RPBE ΔSCF on r2SCAN+rVV10 geometries run on adsorbate-free W(110), surface W atom (bonded to 10 W, and to N of the adsorbate; 0.1 Å above the adsorbate-free surface's top heavy atom) beside intact adsorbed aniline, coverage 0.88 per nm² (remark: its lab check passed, but had no case like this) finished: core-level W 4f7/2 binding energy (from the Fermi level, calibrated to one measured line) = 31.33 eV, core-level W 4f7/2 binding-energy shift (relative to the substrate's own line) = -0.06 eV